First-principles data

Compound & System & Theory & Remark & Result \\
\hline
bare Ir(111) slab & reaction Ru(EtCp)2 → C14H17Ru* + H* (by C-H scission; Ru(EtCp)2 = bis(ethylcyclopentadienyl)ruthenium) at a full inhibitor layer of (dimethylamino)trimethylsilane (bound by SiMe3(NMe2) → SiC5H14N* + ½ H2; 1.9 per nm²), 1.59 nm² surface unit cell, gas-phase pressure of 10 Pa & transition-state theory on optB88-vdW//r2SCAN+rVV10 & not checked against measurements; assumes that the H is carried off; with estimated vibrations & log10 of the net rate per site in s⁻¹, ignoring competing reactions (150 °C) -8.4; log10 of the net rate per site in s⁻¹, ignoring competing reactions (250 °C) -7.3; log10 of the net rate per site in s⁻¹, ignoring competing reactions (350 °C) -6.5 \\
clean c-TaN(100), distorted & reaction BuSH → SBu* + H* (by S-H scission, on the surface's metal atoms; BuSH = butanethiol), 1.54 nm² surface unit cell, gas-phase pressure of 10 Pa & transition-state theory on optB88-vdW//r2SCAN+rVV10 & r2SCAN+rVV10 missed its lab check on sticking probabilities; a structure isn't fully relaxed; its electronic state is in doubt; the ideal slab's distortion is peculiar to this cell & log10 of the net rate per site in s⁻¹, ignoring competing reactions (150 °C) 4.4; log10 of the net rate per site in s⁻¹, ignoring competing reactions (250 °C) 4.4; log10 of the net rate per site in s⁻¹, ignoring competing reactions (350 °C) 4.3; log10 of the net rate per site in s⁻¹, ignoring competing reactions (450 °C) 4.3 \\
OH/H$_2$O-terminated GaN(0001), with OH on 3/4 and H$_2$O on 1/4 of the topmost Ga atoms & reaction O-H* + HfCl4 → O-HfCl3* + HCl, 1.05 nm² surface unit cell, gas-phase pressure of 10 Pa & transition-state theory on r2SCAN+rVV10 & this method missed its lab check on sticking probabilities; a lower path may exist; includes a surface proton's move; other bonds change too; the polar slab has an unscreened field; the slab has a lower form & log10 of the net rate per site in s⁻¹, ignoring competing reactions (150 °C) 4.2; log10 of the net rate per site in s⁻¹, ignoring competing reactions (250 °C) 4.1; log10 of the net rate per site in s⁻¹, ignoring competing reactions (350 °C) 4.1; log10 of the net rate per site in s⁻¹, ignoring competing reactions (450 °C) 4.0 \\
bare Mo(110) slab & reaction Al(iBu)3 → C12H26Al* + H* (by C-H scission; Al(iBu)3 = triisobutylaluminium) at a full inhibitor layer of aniline (bound by aniline → C6H6N* + ½ H2; 2.6 per nm²), 1.54 nm² surface unit cell, gas-phase pressure of 10 Pa & transition-state theory on rev-vdW-DF2//r2SCAN+rVV10 & not checked against measurements; from a constrained structure, not a true saddle; the final products' energy is unknown; with estimated vibrations & log10 of the net rate per site in s⁻¹, ignoring competing reactions (150 °C) -28.0; log10 of the net rate per site in s⁻¹, ignoring competing reactions (250 °C) -23.3; log10 of the net rate per site in s⁻¹, ignoring competing reactions (350 °C) -20.2 \\
amorphous MoO3 with 4.1 OH per nm² (a model of molybdenum's native oxide) & reaction Ru(tmm)(CO)3 → Ru(tmm)(CO)2* + CO (Ru(tmm)(CO)3 = tricarbonyl(trimethylenemethane)ruthenium) at a full inhibitor layer of (dimethylamino)trimethylsilane (bound by SiMe3(NMe2) + H* → SiC3H9* + C2H7N; 2.7 per nm²), less one molecule per cell,, 1.46 nm² cell, gas at 10 Pa & transition-state theory on r2SCAN+rVV10 & not checked against measurements; a structure isn't fully relaxed; from a constrained structure, not a true saddle; one patch of a glass that a learned potential made; with estimated vibrations & log10 of the net rate per site in s⁻¹, ignoring competing reactions (250 °C) -10.4; log10 of the net rate per site in s⁻¹, ignoring competing reactions (350 °C) -8.6 \\
bare Ru(0001) slab & reaction [C4H9S]* + HfCpCl3 → Cl* + [C4H9S]Hf(C5H5)Cl2 (HfCpCl3 = trichloro(cyclopentadienyl)hafnium) at a full inhibitor layer of butanethiol (bound by BuSH → C4H9S* + ½ H2; 5.7 per nm²), less one molecule per cell,, 1.57 nm² surface unit cell, gas-phase pressure of 10 Pa & transition-state theory on optB88-vdW//r2SCAN+rVV10 & not checked against measurements; from a constrained structure, not a true saddle; with estimated vibrations & log10 of the net rate per site in s⁻¹, ignoring competing reactions (150 °C) -14.1; log10 of the net rate per site in s⁻¹, ignoring competing reactions (250 °C) -11.8; log10 of the net rate per site in s⁻¹, ignoring competing reactions (350 °C) -10.3 \\
amorphous Ta$_2$O$_5$ with 4.7 OH per nm² after RuCpEt(CO)2 chemisorption by O-H* + RuCpEt(CO)2 → O-Ru(C$_5$H$_5$)(CO)$_2$* + C$_2$H$_6$ & reaction Ru(C5H5)(CO)2* + H2 → RuH(CO)2* + CpH, 1.27 nm² surface unit cell, gas-phase pressure of 10 Pa & transition-state theory on r2SCAN+rVV10 & not checked against measurements; a higher saddle may lie on the way; one patch of a glass that a learned potential made; other bonds change too; the slab has a lower form & log10 of the net rate per site in s⁻¹, ignoring competing reactions (150 °C) -13.2; log10 of the net rate per site in s⁻¹, ignoring competing reactions (250 °C) -10.2; log10 of the net rate per site in s⁻¹, ignoring competing reactions (350 °C) -8.2; log10 of the net rate per site in s⁻¹, ignoring competing reactions (450 °C) -6.8 \\
bare TiC(100) & reaction Mo(CO)6 → Mo(CO)5* + CO*, 1.21 nm² cell, gas at 10 Pa & transition-state theory on rev-vdW-DF2//r2SCAN+rVV10 & this method missed its lab check on sticking probabilities; the product can fall back, so it assumes a further step that takes 1 s; the saddle may be that of another motion & log10 of the net rate per site in s⁻¹, ignoring competing reactions (150 °C) -1.6; log10 of the net rate per site in s⁻¹, ignoring competing reactions (250 °C) -4.5; log10 of the net rate per site in s⁻¹, ignoring competing reactions (350 °C) -6.5; log10 of the net rate per site in s⁻¹, ignoring competing reactions (450 °C) -7.9 \\
bare W$_2$N(001) isostructural with tetragonal β-Mo$_2$N & reaction HfCl4 → HfCl3* + Cl* at a full inhibitor layer of (dimethylamino)trimethylsilane (bound by SiMe3(NMe2) → SiC5H14N* + ½ H2; 2.0 per nm²), less one molecule per cell,, 1.46 nm² surface unit cell, gas-phase pressure of 10 Pa & transition-state theory on rev-vdW-DF2//r2SCAN+rVV10 & not checked against measurements; its electronic state is in doubt; the product can fall back, so it assumes a further step that takes 1 s; the slab has a lower form; with estimated vibrations & log10 of the net rate per site in s⁻¹, ignoring competing reactions (150 °C) -3.1; log10 of the net rate per site in s⁻¹, ignoring competing reactions (250 °C) -2.3; log10 of the net rate per site in s⁻¹, ignoring competing reactions (350 °C) -1.8 \\
bare Cu(111) & reaction HfCp(NMe2)3 → Hf(C5H5)(NMe2)2* + NMe2* (HfCp(NMe2)3 = (cyclopentadienyl)tris(dimethylamido)hafnium) at a full inhibitor layer of (dimethylamino)dimethyl(octyl)silane (bound by SiMe2(nOct)(NMe2) → SiC12H28N* + ½ H2; 1.3 per nm²), 1.48 nm² cell, gas at 10 Pa & transition-state theory on optB88-vdW//r2SCAN+rVV10 & not checked against measurements; an unconfirmed saddle; the product can fall back, so it assumes a further step that takes 1 s; with estimated vibrations & log10 of the net rate per site in s⁻¹, ignoring competing reactions (150 °C) -33.9; log10 of the net rate per site in s⁻¹, ignoring competing reactions (250 °C) -30.7; log10 of the net rate per site in s⁻¹, ignoring competing reactions (350 °C) -28.5 \\
(2×1)-reconstructed Si$_{0.5}$Ge$_{0.5}$(100) with each dimer atom capped by one H & reaction Ge-H* + MoO2Cl2 → Ge-(MoO2Cl2·H)*, 1.22 nm² surface unit cell, gas-phase pressure of 10 Pa & transition-state theory on HSE06-D3(BJ)//r2SCAN+rVV10 & r2SCAN+rVV10 missed its lab check on sticking probabilities; one random arrangement of the alloy; the product can fall back, so it assumes a further step that takes 1 s; with estimated vibrations & log10 of the net rate per site in s⁻¹, ignoring competing reactions (150 °C) -9.2; log10 of the net rate per site in s⁻¹, ignoring competing reactions (250 °C) -10.1; log10 of the net rate per site in s⁻¹, ignoring competing reactions (350 °C) -10.6; log10 of the net rate per site in s⁻¹, ignoring competing reactions (450 °C) -11.0 \\
bare W(110) & reaction Hf(NMe2)4 → C8H23HfN4* + H* (by C-H scission; Hf(NMe2)4 = tetrakis(dimethylamido)hafnium) at a full inhibitor layer of butyltrihydroxysilane (bound by Si(nBu)(OH)3 → SiC4H11O3* + ½ H2; 5.4 per nm²), 1.48 nm² cell, gas at 10 Pa & transition-state theory on r2SCAN+rVV10 & not checked against measurements; from a constrained structure, not a true saddle; includes a rearrangement of the surface; other bonds change too; the final products' energy is unknown; the inhibitors move aside, over an unknown barrier; with estimated vibrations & log10 of the net rate per site in s⁻¹, ignoring competing reactions (150 °C) -97.5; log10 of the net rate per site in s⁻¹, ignoring competing reactions (250 °C) -80.1; log10 of the net rate per site in s⁻¹, ignoring competing reactions (350 °C) -68.3 \\